DFT results

With DD-RSH-CAM, we obtain for the point defect Ni_i in tetragonal HfO2 (remark: a lower state may be missing; this method missed its lab check on levels) a zero-phonon line energy E_ZPL for capture of a hole by the defect with charge +1 of 5.26 eV, a relaxation energy E_rel (hole capture, initial charge +1) of 1.59 eV, an average phonon energy ⟨ħω⟩ for hole trapping at a defect of charge +1 of 54 meV, a lower-bound Huang-Rhys factor for capture of a hole by the defect with charge +1 of 29.4, a ΔEb (classical, nonradiative hole capture, q = +1) of 2.11 eV and an emission peak energy for radiative hole capture in charge state +1 of 3.67 eV. Calculations on the mean line of the regular Mo atoms inside the monolayer MoS2 in a stack of Al2O3 (amorphous) on MoS2 (monolayer) with r²SCAN ΔSCF on HSE06+D3(BJ) geometries (remark: one small model of the interface) yield a core-level Mo 3d5/2 binding energy (from the valence band maximum of monolayer MoS2, calibrated to one measured line) of 228.50 eV. With HSE06 on r²SCAN geometries, we obtain for an In atom (bonded to 5 O; 3.89 Å from the defect) at an O vacancy holding two H (charge +2; as one H on metal and a hydroxyl; the missing O was bonded to 3 In and 1 Ga; nearest metals In at 2.2 Å, In at 2.2 Å, In at 2.3 Å, Ga at 2.4 Å and In at 3.1 Å) in amorphous phase of In-Ga-Zn-O with 4:1:1 cation stoichiometry (remark: such values missed their lab check, which had only other elements; a learned potential made the glass) an indium-115 quadrupolar coupling C_Q of -119 MHz. Calculations on reacted Hf(NEtMe)4 (turned into C12H33HfN4 (with H from the slab, on O)) on silanol-terminated α-quartz SiO2(0001) slab (geminal SiOH: 9.7 nm⁻²) (coverage 0.70 per nm²) with r²SCAN on r²SCAN+rVV10 geometries (remark: other products may be lower) yield an adsorption-induced vacuum level shift ΔE_vac (relative to the surface without adsorbate) of -0.57 eV. With PBEsol ΔSCF on r²SCAN+rVV10 geometries, we obtain for a surface Ir atom (bonded to 9 Ir, and to N of the adsorbate; 1.1 Å below the adsorbate-free surface's top heavy atom) beside intact adsorbed N2 on Ir(111)-(2×2) with 0.25 ML of O in fcc sites (coverage 0.98 per nm²) an Ir 4f7/2 binding energy (referenced to the Fermi level, calibrated to one measured line) of 60.77 eV and an Ir 4f7/2 binding energy shift relative to the substrate peak of -0.03 eV. With optB88-vdW//rev-vdW-DF2, we obtain for the reaction CH3CH* → CH2CH* + H* on Mo(110) (remark: the same calculation in rev-vdW-DF2 missed its lab check) a forward activation barrier from the adsorbed reactant of 0.24 eV. With r2SCAN meta-GGA, we obtain for an O atom (bonded to 1 In and 2 Ga; 3.41 Å from the defect) at an O vacancy (charge +2; the missing O was bonded to 1 In, 1 Ga and 2 Zn; nearest metals Zn at 2.0 Å, Ga at 2.1 Å, Zn at 2.1 Å, In at 2.9 Å and Zn at 3.1 Å) in amorphous InGaZnO4 with a low mass density of 4.75 g cm⁻³ (remark: not checked against measurements; a learned potential made the glass; without the cell's charged background, about 0.2 eV higher per unit of positive charge; with the core hole its sign may differ) an initial-state O 1s core-level shift (CLS) from the mean O binding energy in the defect-free film of 0.24 eV and an initial-state contribution to the O 1s binding energy shift, referenced to the same atom with no defect present of -0.14 eV. Calculations on gaseous S(OH)(OEt) (name: ethoxo(hydroxo)sulfur) with PBE0-D3(BJ)//ωB97X-D3(BJ) (remark: not checked against measurements) yield an IE_v of 8.75 eV, an adiabatic ionisation potential (AIP) of 8.14 eV, an adiabatic EA with rearrangement of the anion of 1.23 eV and an anion VDE (rearranged anion structure) of 2.08 eV.